{"formula": "gaseous Hf(MeCp)Me(OMe)", "case": "name: methoxo(methyl)(methylcyclopentadienyl)hafnium", "xc": "binary-encounter-Bethe (BEB) theory on Hartree-Fock orbitals with an ωB97M-V threshold", "remark": "not checked against measurements; Hartree-Fock's electronic state may differ from DFT's", "peak total electron-impact ionization cross section [Å²]": 25.5, "electron energy at the peak of the ionization cross section [eV]": 73}
{"formula": "gaseous Zr(NMe2)", "case": "name: (dimethylamido)zirconium", "xc": "binary-encounter-Bethe (BEB) theory on Hartree-Fock orbitals with an ωB97M-V threshold", "remark": "not checked against measurements; Hartree-Fock's electronic state may differ from DFT's; a ground state's spin is unsure", "peak total electron-impact ionization cross section [Å²]": 13.9, "electron energy at the peak of the ionization cross section [eV]": 62}
{"formula": "gaseous SiFClBrI", "case": "name: bromochlorofluoroiodosilane", "xc": "binary-encounter-Bethe (BEB) theory on Hartree-Fock orbitals with an ωB97M-V threshold", "remark": "not checked against measurements", "peak total electron-impact ionization cross section [Å²]": 14.4, "electron energy at the peak of the ionization cross section [eV]": 68}
{"formula": "gaseous WCl4(OH)", "case": "name: tetrachloro(hydroxo)tungsten", "xc": "binary-encounter-Bethe (BEB) theory on Hartree-Fock orbitals with an ωB97M-V threshold", "remark": "not checked against measurements; Hartree-Fock's electronic state may differ from DFT's", "peak total electron-impact ionization cross section [Å²]": 17.2, "electron energy at the peak of the ionization cross section [eV]": 76}
{"formula": "gaseous Ti(allyl)Cl3", "case": "name: (allyl)trichlorotitanium", "xc": "binary-encounter-Bethe (BEB) theory on Hartree-Fock orbitals with an ωB97M-V threshold", "remark": "not checked against measurements; Hartree-Fock's electronic state may differ from DFT's", "peak total electron-impact ionization cross section [Å²]": 18.9, "electron energy at the peak of the ionization cross section [eV]": 74}
{"formula": "gaseous SiHEt2", "case": "name: diethylhydridosilicon", "xc": "binary-encounter-Bethe (BEB) theory on Hartree-Fock orbitals with an ωB97M-V threshold", "remark": "not checked against measurements", "peak total electron-impact ionization cross section [Å²]": 15.0, "electron energy at the peak of the ionization cross section [eV]": 69}
{"formula": "gaseous AlMe2(NiPr2)", "case": "name: (diisopropylamido)dimethylaluminium", "xc": "binary-encounter-Bethe (BEB) theory on Hartree-Fock orbitals with an ωB97M-V threshold", "remark": "not checked against measurements", "peak total electron-impact ionization cross section [Å²]": 27.0, "electron energy at the peak of the ionization cross section [eV]": 73}
{"formula": "gaseous Ni(N2)", "case": "name: (dinitrogen)nickel", "xc": "binary-encounter-Bethe (BEB) theory on Hartree-Fock orbitals with an ωB97M-V threshold", "remark": "not checked against measurements; its ionization threshold is unsure; Hartree-Fock's electronic state may differ from DFT's", "peak total electron-impact ionization cross section [Å²]": 5.96, "electron energy at the peak of the ionization cross section [eV]": 100}
{"formula": "gaseous Ti(NEtMe)3", "case": "name: tris(ethylmethylamido)titanium", "xc": "binary-encounter-Bethe (BEB) theory on Hartree-Fock orbitals with an ωB97M-V threshold", "remark": "not checked against measurements; Hartree-Fock's electronic state may differ from DFT's", "peak total electron-impact ionization cross section [Å²]": 34.7, "electron energy at the peak of the ionization cross section [eV]": 76}
{"formula": "gaseous Hf(NHMe)(OMe)3", "case": "name: trimethoxo(methylamido)hafnium", "xc": "binary-encounter-Bethe (BEB) theory on Hartree-Fock orbitals with an ωB97M-V threshold", "remark": "not checked against measurements; Hartree-Fock's electronic state may differ from DFT's", "peak total electron-impact ionization cross section [Å²]": 21.9, "electron energy at the peak of the ionization cross section [eV]": 83}
{"formula": "gaseous SeBr3", "case": "name: selenium tribromide", "xc": "binary-encounter-Bethe (BEB) theory on Hartree-Fock orbitals with an ωB97M-V threshold", "remark": "not checked against measurements", "peak total electron-impact ionization cross section [Å²]": 15.5, "electron energy at the peak of the ionization cross section [eV]": 62}
{"formula": "gaseous CoO2", "case": "name: cobalt dioxide", "xc": "binary-encounter-Bethe (BEB) theory on Hartree-Fock orbitals with an ωB97M-V threshold", "remark": "not checked against measurements; its ionization threshold is unsure; Hartree-Fock's electronic state may differ from DFT's; a ground state's spin is unsure; spin-contaminated", "peak total electron-impact ionization cross section [Å²]": 5.36, "electron energy at the peak of the ionization cross section [eV]": 111}
{"formula": "gaseous MoO2H2", "case": "name: dihydridodioxomolybdenum", "xc": "binary-encounter-Bethe (BEB) theory on Hartree-Fock orbitals with an ωB97M-V threshold", "remark": "not checked against measurements; Hartree-Fock's electronic state may differ from DFT's", "peak total electron-impact ionization cross section [Å²]": 7.11, "electron energy at the peak of the ionization cross section [eV]": 91}
{"formula": "gaseous Ti(NMe2)2(OH)2", "case": "name: bis(dimethylamido)dihydroxotitanium", "xc": "binary-encounter-Bethe (BEB) theory on Hartree-Fock orbitals with an ωB97M-V threshold", "remark": "not checked against measurements; Hartree-Fock's electronic state may differ from DFT's", "peak total electron-impact ionization cross section [Å²]": 22.1, "electron energy at the peak of the ionization cross section [eV]": 82}
{"formula": "gaseous Ga(GeH3)Cl2", "case": "name: dichloro(germyl)gallium", "xc": "binary-encounter-Bethe (BEB) theory on Hartree-Fock orbitals with an ωB97M-V threshold", "remark": "not checked against measurements", "peak total electron-impact ionization cross section [Å²]": 13.1, "electron energy at the peak of the ionization cross section [eV]": 68}
{"formula": "gaseous SiH3(vinyl)", "case": "name: vinylsilane", "xc": "binary-encounter-Bethe (BEB) theory on Hartree-Fock orbitals with an ωB97M-V threshold", "remark": "not checked against measurements", "peak total electron-impact ionization cross section [Å²]": 8.97, "electron energy at the peak of the ionization cross section [eV]": 68}
{"formula": "gaseous RhCp(PH3)", "case": "name: (cyclopentadienyl)(phosphine)rhodium", "xc": "binary-encounter-Bethe (BEB) theory on Hartree-Fock orbitals with an ωB97M-V threshold", "remark": "not checked against measurements; Hartree-Fock's electronic state may differ from DFT's; a ground state's spin is unsure", "peak total electron-impact ionization cross section [Å²]": 21.5, "electron energy at the peak of the ionization cross section [eV]": 72}
{"formula": "gaseous Si(nPr)Cl", "case": "name: chloro(propyl)silicon", "xc": "binary-encounter-Bethe (BEB) theory on Hartree-Fock orbitals with an ωB97M-V threshold", "remark": "not checked against measurements", "peak total electron-impact ionization cross section [Å²]": 14.6, "electron energy at the peak of the ionization cross section [eV]": 68}
{"formula": "gaseous Ir(OH)3", "case": "name: trihydroxoiridium", "xc": "binary-encounter-Bethe (BEB) theory on Hartree-Fock orbitals with an ωB97M-V threshold", "remark": "not checked against measurements; Hartree-Fock's electronic state may differ from DFT's", "peak total electron-impact ionization cross section [Å²]": 10.6, "electron energy at the peak of the ionization cross section [eV]": 90}
{"formula": "gaseous GaEt2", "case": "name: diethylgallium", "xc": "binary-encounter-Bethe (BEB) theory on Hartree-Fock orbitals with an ωB97M-V threshold", "remark": "not checked against measurements", "peak total electron-impact ionization cross section [Å²]": 14.8, "electron energy at the peak of the ionization cross section [eV]": 71}
{"formula": "gaseous WCl(NH2)", "case": "name: amidochlorotungsten", "xc": "binary-encounter-Bethe (BEB) theory on Hartree-Fock orbitals with an ωB97M-V threshold", "remark": "not checked against measurements; Hartree-Fock's electronic state may differ from DFT's; a ground state's spin is unsure", "peak total electron-impact ionization cross section [Å²]": 11.3, "electron energy at the peak of the ionization cross section [eV]": 68}
{"formula": "gaseous MoO2Br2", "case": "name: dibromodioxomolybdenum", "xc": "binary-encounter-Bethe (BEB) theory on Hartree-Fock orbitals with an ωB97M-V threshold", "remark": "not checked against measurements; Hartree-Fock's electronic state may differ from DFT's", "peak total electron-impact ionization cross section [Å²]": 12.8, "electron energy at the peak of the ionization cross section [eV]": 78}
{"formula": "gaseous ZnEt(OSiH3)", "case": "name: ethyl(siloxo)zinc", "xc": "binary-encounter-Bethe (BEB) theory on Hartree-Fock orbitals with an ωB97M-V threshold", "remark": "not checked against measurements", "peak total electron-impact ionization cross section [Å²]": 13.2, "electron energy at the peak of the ionization cross section [eV]": 79}
{"formula": "gaseous MoO2I2", "case": "name: diiododioxomolybdenum", "xc": "binary-encounter-Bethe (BEB) theory on Hartree-Fock orbitals with an ωB97M-V threshold", "remark": "not checked against measurements; Hartree-Fock's electronic state may differ from DFT's", "peak total electron-impact ionization cross section [Å²]": 15.1, "electron energy at the peak of the ionization cross section [eV]": 69}
{"formula": "gaseous W(CO)4(PF3)", "case": "name: tetracarbonyl(trifluorophosphine)tungsten", "xc": "binary-encounter-Bethe (BEB) theory on Hartree-Fock orbitals with an ωB97M-V threshold", "remark": "not checked against measurements; its ionization threshold is unsure; Hartree-Fock's electronic state may differ from DFT's", "peak total electron-impact ionization cross section [Å²]": 20.1, "electron energy at the peak of the ionization cross section [eV]": 94}
{"formula": "gaseous HfCp", "case": "name: (cyclopentadienyl)hafnium", "xc": "binary-encounter-Bethe (BEB) theory on Hartree-Fock orbitals with an ωB97M-V threshold", "remark": "not checked against measurements; its ionization threshold is unsure; Hartree-Fock's electronic state may differ from DFT's", "peak total electron-impact ionization cross section [Å²]": 16.7, "electron energy at the peak of the ionization cross section [eV]": 62}
{"formula": "gaseous ZnEt(SiMe3)", "case": "name: ethyl(trimethylsilyl)zinc", "xc": "binary-encounter-Bethe (BEB) theory on Hartree-Fock orbitals with an ωB97M-V threshold", "remark": "not checked against measurements", "peak total electron-impact ionization cross section [Å²]": 21.0, "electron energy at the peak of the ionization cross section [eV]": 71}
{"formula": "gaseous ZnCl(OPh)", "case": "name: chloro(phenoxo)zinc", "xc": "binary-encounter-Bethe (BEB) theory on Hartree-Fock orbitals with an ωB97M-V threshold", "remark": "not checked against measurements", "peak total electron-impact ionization cross section [Å²]": 18.8, "electron energy at the peak of the ionization cross section [eV]": 79}
{"formula": "gaseous Bi(NH2)2", "case": "name: diamidobismuth", "xc": "binary-encounter-Bethe (BEB) theory on Hartree-Fock orbitals with an ωB97M-V threshold", "remark": "not checked against measurements", "peak total electron-impact ionization cross section [Å²]": 10.0, "electron energy at the peak of the ionization cross section [eV]": 66}
{"formula": "gaseous ZrCl2(NEt2)", "case": "name: dichloro(diethylamido)zirconium", "xc": "binary-encounter-Bethe (BEB) theory on Hartree-Fock orbitals with an ωB97M-V threshold", "remark": "not checked against measurements; Hartree-Fock's electronic state may differ from DFT's", "peak total electron-impact ionization cross section [Å²]": 22.8, "electron energy at the peak of the ionization cross section [eV]": 74}
{"formula": "gaseous Pt(O2CH)2", "case": "name: bis(formato)platinum", "xc": "binary-encounter-Bethe (BEB) theory on Hartree-Fock orbitals with an ωB97M-V threshold", "remark": "not checked against measurements; Hartree-Fock's electronic state may differ from DFT's", "peak total electron-impact ionization cross section [Å²]": 13.8, "electron energy at the peak of the ionization cross section [eV]": 94}
{"formula": "gaseous GeFCl", "case": "name: chlorofluorogermylene", "xc": "binary-encounter-Bethe (BEB) theory on Hartree-Fock orbitals with an ωB97M-V threshold", "peak total electron-impact ionization cross section [Å²]": 6.96}